β-Ga2O3, defect pair of a Ge-for-Ga substitution and a Mg-for-Ga substitution, charge +1, spin 1/2, on the Ga site with 4 O at a mean 1.84 Å and the Ga site with 6 O at a mean 2.00 Å, about C1 symmetry, nucleus: Ga with 4 O at 1.82 to 1.90 Å, 1.9 Å from the atom with the most spin, the lower in isotropic coupling's size of 2 such / HSE06 (remark: the isotropic part lacks core polarization) / principal ⁶⁹Ga hyperfine value (smallest in size) -54.4 MHz / principal ⁶⁹Ga hyperfine value (middle in size) -55.6 MHz / principal ⁶⁹Ga hyperfine value (largest in size) -57.2 MHz
GaN, defect pair of a Mn-for-Ga substitution and a Sn-for-Ga substitution, charge +1, spin 2, about C1 symmetry, nucleus: Ga with 4 N at 1.94 to 1.95 Å, 3.18 Å from the atom with the most spin / HSE06 (remark: the isotropic part lacks core polarization) / principal ⁶⁹Ga hyperfine value (smallest in size) 15.0 MHz / principal ⁶⁹Ga hyperfine value (middle in size) 15.5 MHz / principal ⁶⁹Ga hyperfine value (largest in size) 18.9 MHz
zinc-blende GaAs in F-43m, Ga on As's site next to Ga on As's site, charge +1, spin 1/2, about Cs symmetry, nucleus: Ga with 5 Ga at 2.38 to 2.91 Å, part of the defect, 2.91 Å from the atom with the most spin / HSE06 (remark: the ground state is unsure; the isotropic part lacks core polarization) / principal ⁶⁹Ga hyperfine value (smallest in size) 5.34 MHz / principal ⁶⁹Ga hyperfine value (middle in size) 5.72 MHz / principal ⁶⁹Ga hyperfine value (largest in size) -6.03 MHz